DFT results

HfBiZn (space group P4/mmm), (110) slab, film thickness 6.8 Å | DFT-PBE (remark: doubtful: the cells may differ in a second way, such as a distortion that only some of them made, so their differences needn't come from the stated change) | work function φ 4.14 eV
YGe$_3$ (space group Cmcm), (001) slab, film thickness 7.8 Å | DFT-r2SCAN | work function φ 4.20 eV
hexagonal close-packed Al, (11$\bar{2}$0) slab, film thickness 9.9 Å | DFT-PBE | work function φ 4.06 eV; vs experiment: Al (phase not stated): work function = 4.28 eV (polycrystal or average over low-index faces)
Sc2Pt (space group Pnma), (001) surface, 8.3 Å film | DFT-PBEsol | work function φ 2.50 eV
CuAl7 (space group Pmmm), (110) surface, 6.8 Å film | DFT-PBEsol | work function φ 3.99 eV
NiCuAl2 (space group P4/mmm), (110) surface, 4.1 Å film | DFT-PBEsol | work function φ 4.77 eV
hcp Ru (space group P63/mmc), (0001) surface, 10.6 Å film | DFT-PBE | work function φ 4.97 eV; vs experiment: work function = 5.4 eV (hcp, single crystal, (0001) face)
LaMn$_2$Si$_2$ (space group I4/mmm), (101) slab, film thickness 3.7 Å | DFT-PBEsol | work function φ 4.74 eV
KMnFeAs2 (space group Cmme), (110) surface, 7.3 Å film | DFT-PBEsol | work function φ 3.68 eV
corundum V$_2$O$_3$ (space group R$\bar{3}$c), (0001) slab, film thickness 9.5 Å | DFT-PBEsol | work function φ 3.31 eV; vs experiment: V2O3 (R-3c): work function = 4.9 eV (photoemission spectroscopy)
ordered Ta$_{0.5}$Nb$_{0.5}$As$_{0.5}$P$_{0.5}$ (space group Imm2), (010) slab, film thickness 6.8 Å | RPBE | work function φ 4.54 eV
SrCu$_2$O$_3$ (space group Cmmm), (100) slab, film thickness 9.8 Å | DFT (LDA) | work function φ 4.60 eV